## gaseous RuCl(NH2), name: amidochlororuthenium
ωB97M-V//ωB97X-D3(BJ) results
remark: not checked against measurements; not a one-electron transition, so may not be a spectrum's first strong band
E(neutral) − E(anion) at the anion's equilibrium geometry: 2.02 eV